Calculations on a substitutional lithium impurity at the indium site (Li_In) in thortveitite-type indium disilicate (substitution level 1/6) with vdW-DF2 yield a total spin moment ms of the cell of 2 μ_B and a maximum atom-resolved spin moment of 0.309 μ_B.
Calculations on a neutral cadmium monovacancy (V_Cd) (site 3 of 4) in Mg2Cd4ZnSe7 [R3m] (periodic cell with 42 atoms) with rev-vdW-DF2 (remark: doubtful: the moment doesn't fit the electron count, so bands are partly filled on this k-mesh) yield a total spin moment ms of the cell of 1 μ_B and a maximum atom-resolved spin moment of 0.276 μ_B.
With N12, we obtain for Zn substituting for Al in Cu2AlBS4 [I-4] (1 in 4) (remark: doubtful: the moment doesn't fit the electron count, so bands are partly filled on this k-mesh) a total spin moment ms of the cell of 0.748 μ_B and a maximum atom-resolved spin moment of 0.053 μ_B.
Calculations on Co substituting for Cu in Cu3NbS3Se [R3m] (1 in 12) with PBEsol yield a total spin moment ms of the cell of 2 μ_B and a maximum atom-resolved spin moment of 1.550 μ_B.
Calculations on Sb substituting for Te in Bi2STeCl2 [P3m1] (25% Sb) with rVV10 (remark: doubtful: the moment doesn't fit the electron count, so bands are partly filled on this k-mesh) yield a total spin moment ms of the cell of 0.556 μ_B and a maximum atom-resolved spin moment of 0.181 μ_B.
With rev-vdW-DF2, we obtain for a substitutional arsenic impurity at the sulfur site (As_S) (site 1 of 4) in hexagonal zinc indium sulfide [P-3m1] (substitution level 1/24) (remark: doubtful: the moment doesn't fit the electron count, so bands are partly filled on this k-mesh) a total spin moment ms of the cell of 0.778 μ_B and a maximum atom-resolved spin moment of 0.109 μ_B.
With LDA, we obtain for Bi substituting for Mg (site 2 of 2) in Mg3V2O8 [Cmce] (1 in 6) a total spin moment ms of the cell of 1 μ_B and a maximum atom-resolved spin moment of 0.407 μ_B.
With r2SCAN+rVV10, we obtain for a substitutional bismuth impurity at the tin site (Bi_Sn) (site 2 of 3) in HfSn3S5Se3 [Pm] (substitution level 1/9) (remark: doubtful) a total spin moment ms of the cell of 0.500 μ_B and a maximum atom-resolved spin moment of 0.056 μ_B.
With r2SCAN, we obtain for a neutral Na vacancy (site 1 of 2) in Na2LiTlCl6 [R3] (40-atom cell) a total spin moment ms of the cell of 1 μ_B.
With TM, we obtain for Sc substituting for Ba in LiBaP [P-6m2] (1 in 8) (remark: doubtful: the moment doesn't fit the electron count, so bands are partly filled on this k-mesh) a total spin moment ms of the cell of 0.889 μ_B and a maximum atom-resolved spin moment of 0.277 μ_B.
With optB86b-vdW, we obtain for a substitutional silver impurity at the molybdenum site (Ag_Mo) in epsilon-molybdenum trioxide (substitution level 1/8) a total spin moment ms of the cell of 3 μ_B and a maximum atom-resolved spin moment of 1.418 μ_B.
With PBEsol, we obtain for a neutral O vacancy (site 1 of 5) in Ba2OsHO6 [Cm] (30-atom cell) (remark: not the ground state) a total spin moment ms of the cell of 2.979 μ_B and a maximum atom-resolved spin moment of 0.412 μ_B.
Calculations on a substitutional molybdenum impurity at the zinc site (Mo_Zn) in CZTS [I-42m] (substitution level 1/5) with r2SCAN (remark: doubtful: the moment doesn't fit the electron count, so bands are partly filled on this k-mesh) yield a total spin moment ms of the cell of 1.111 μ_B and a maximum atom-resolved spin moment of 0.742 μ_B.
With r2SCAN+D3(BJ), we obtain for a substitutional silicon impurity at the phosphorus site (Si_P) in Ba4Au2AsP [P2/m] (substitution level 1/4) a total spin moment ms of the cell of 1 μ_B and a maximum atom-resolved spin moment of 0.576 μ_B.
Calculations on a substitutional zinc impurity at the indium site (Zn_In) (site 1 of 8) in In8P2As3Sb3 [Cm] (substitution level 1/24) with HSE06 (remark: doubtful) yield a total spin moment ms of the cell of 0.500 μ_B and a maximum atom-resolved spin moment of 0.050 μ_B.
Calculations on neutral interstitial hydrogen (H_i) in ZrTiSnS6 [P3m1] (periodic cell with 36 atoms) with BEEF-vdW (remark: doubtful: the moment doesn't fit the electron count, so bands are partly filled on this k-mesh) yield a total spin moment ms of the cell of 0.557 μ_B and a maximum atom-resolved spin moment of 0.082 μ_B.
Calculations on Rh substituting for Ru in NaSr3RuO6 [R-3c] (1 in 4) with r2SCAN+D3(BJ) (remark: not the ground state; doubtful) yield a total spin moment ms of the cell of 7 μ_B and a maximum atom-resolved spin moment of 1.768 μ_B.
Calculations on Si substituting for P in K3CaHP2O8 [C2/m] (1 in 8) with mBEEF yield a total spin moment ms of the cell of 1 μ_B and a maximum atom-resolved spin moment of 0.271 μ_B.
With PBEsol, we obtain for Cd25Fe2S27 [R3m] (pair in the far arrangement) (remark: doubtful: the moment doesn't fit the electron count, so bands are partly filled on this k-mesh) a total spin moment ms of the cell of 8.75 μ_B and a maximum atom-resolved spin moment of 3.505 μ_B.
Calculations on the neutral fluorine self-interstitial (F_i) in RuGaF6 [R-3] (periodic cell with 32 atoms) with vdW-DF-cx yield a total spin moment ms of the cell of 3 μ_B and a maximum atom-resolved spin moment of 0.835 μ_B.
Calculations on a neutral bromine monovacancy (V_Br) (4-fold site) in Na3Tl2Br5 [C2/m] (periodic cell with 30 atoms) with PBEsol yield a total spin moment ms of the cell of 1 μ_B and a maximum atom-resolved spin moment of 0.098 μ_B.
Calculations on a substitutional chromium impurity at the scandium site (Cr_Sc) in MgScInS4 [Imma] (substitution level 1/4) with r2SCAN yield a total spin moment ms of the cell of 3 μ_B and a maximum atom-resolved spin moment of 2.895 μ_B.
Calculations on a neutral Sb-on-Sr antisite in Sr2ScSbO6 [I4/m] (30-atom cell) with PBEsol (remark: doubtful) yield a total spin moment ms of the cell of 0.500 μ_B and a maximum atom-resolved spin moment of 0.111 μ_B.
Calculations on a substitutional nitrogen impurity at the oxygen site (N_O) (site 1 of 4) in Cu4Ga3AlO8 [P-3m1] (12.5% N doping) with r2SCAN yield a total spin moment ms of the cell of 1 μ_B and a maximum atom-resolved spin moment of 0.529 μ_B.
With Hartree-Fock, we obtain for a substitutional titanium impurity at the copper site (Ti_Cu) in chalcostibite copper antimony disulfide [Pnma] (substitution level 1/8) a total spin moment ms of the cell of 1 μ_B and a maximum atom-resolved spin moment of 0.982 μ_B.
With SCAN+rVV10, we obtain for a neutral In vacancy (site 1 of 4) in In4AlP4Sb [Cm] (30-atom cell) (remark: doubtful: the moment doesn't fit the electron count, so bands are partly filled on this k-mesh) a total spin moment ms of the cell of 1.667 μ_B and a maximum atom-resolved spin moment of 0.250 μ_B.
With PBEsol, we obtain for a substitutional tin impurity at the antimony site (Sn_Sb) in Fr5AgSb2 [R-3m] (substitution level 1/8) (remark: doubtful: the moment doesn't fit the electron count, so bands are partly filled on this k-mesh) a total spin moment ms of the cell of 0.502 μ_B and a maximum atom-resolved spin moment of 0.114 μ_B.
Calculations on Be substituting for Te in TeO3 [R-3c] (1 in 8) with r2SCAN+D3(BJ) yield a total spin moment ms of the cell of 4 μ_B and a maximum atom-resolved spin moment of 0.541 μ_B.
Calculations on a substitutional tellurium impurity at the magnesium site (Te_Mg) in karrooite (magnesium dititanate) (substitution level 1/6) with PBEsol (remark: doubtful: the moment doesn't fit the electron count, so bands are partly filled on this k-mesh) yield a total spin moment ms of the cell of 1 μ_B and a maximum atom-resolved spin moment of 0.126 μ_B.
Calculations on a neutral aluminum-on-titanium antisite (Al_Ti) (next to 1 Ag, 5 Al, 6 Cu and 4 Ti) in Ti4AgCu3Al4 [Amm2] (periodic cell with 36 atoms) with HSE12 (remark: doubtful) yield a total spin moment ms of the cell of 16.26 μ_B.
With PBEsol, we obtain for a substitutional nitrogen impurity at the oxygen site (N_O) (site 2 of 3) in tellurium dioxide [Ima2] (substitution level 1/32) a total spin moment ms of the cell of 1 μ_B and a maximum atom-resolved spin moment of 0.196 μ_B.
Calculations on a neutral rubidium monovacancy (V_Rb) in RbAlC2O6 [R-3] (periodic cell with 40 atoms) with r2SCAN yield a total spin moment ms of the cell of 1 μ_B and a maximum atom-resolved spin moment of 0.049 μ_B.